r2SCAN+rVV10 predicts that a self-trapped electron polaron in HgGa₄Sb₄Te in R3m, rhombohedral (remark: no self-trapped carrier was found) has a self-trapping energy of 0.00 eV. DFT (r2SCAN) gives the (1 0 0) face of SrPtIn₂ in Cmcm, orthorhombic (terminated by SrPtIn₂ over SrPtIn₂) a WF of 3.62 eV. DFT (r2SCAN) predicts that the (1 0 1) face of CrP in Pnma, orthorhombic (terminated by P over CrP) has an outward relaxation of surface P atoms relative to the slab center of -0.01 Å. r2SCAN with HSE06 band edges gives the Ga_Ge defect in trirutile Li₂GeF₆ (defect formation energy minimized over growth conditions) (remark: further charges may be stable) a formation energy with the Fermi level at midgap of -0.65 eV. hybrid DFT (HSE06) predicts that the Zr_La defect in La₃MgAlS₇ in P6₃, hexagonal has an ε(+1/0) − E_v of 2.21 eV, an E_c − ε(+1/0) of 1.16 eV, an ε(0/−1) − E_v of 3.09 eV and an E_c − ε(0/−1) of 0.28 eV. PBE0 predicts that the W_In-Zn_In associate in bixbyite In₂O₃ has a pairing energy (energy cost of separating the pair) for (W_In–Zn_In)[+2] from W_In[+3] + Zn_In[−1] of 1.47 eV. DFT (r2SCAN) gives the (1 1 1) face of Mn₃RhN antiperovskite (terminated by Mn₃Rh over N) a WF of 4.50 eV. DFT (r2SCAN) gives the (2 1 0) face of MnCuAs in Pnma, orthorhombic (terminated by As over Mn) a mean in-plane tensile surface stress of 1.9 N/m. r2SCAN with HSE06 band edges predicts that the V_Hg defect in HgGa₄P₄Se in R3m, rhombohedral (defect formation energy minimized over growth conditions) (remark: further charges may be stable) has an E_f(q = +1, E_F = E_VBM) of 1.93 eV, an E_f(q = 0, E_F = E_VBM) of 1.69 eV, an E_f(q = -1, E_F = E_VBM) of 1.77 eV and an E_f(q = -2, E_F = E_VBM) of 1.98 eV. r2SCAN+U+rVV10 gives YFeF₆ in C2/m, monoclinic a mean atomic volume of 13.0 Å^3/atom. DFT (r2SCAN) predicts that the (010) surface of ScPtGa2 in Cmcm (ending in Sc over 2 Ga) has a γ_surf of 1.41 J/m². hybrid DFT (HSE06) gives the (0 0 1) face of stannite Cu₂CdSnTe₄ (terminated by a half-occupied layer of Cu over 2 Te, from the bulk band edges) a conduction band minimum below the vacuum level of 4.27 eV.